Calculated properties

clean Cu(111) surface, tetrakis(dimethylamido)hafnium adsorbed on a full inhibitor layer of 1-octanethiol (bound by OctSH → C8H17S* + ½ H2; 6.1 per nm²), less one molecule per cell,, 1.48 nm² supercell, gas pressure 10 Pa; transition-state theory on r2SCAN+rVV10 (remark: not checked against measurements; with estimated vibrations); log10 of the equilibrium fractional coverage by the intact molecule at 250 °C, ignoring reactions: -10.2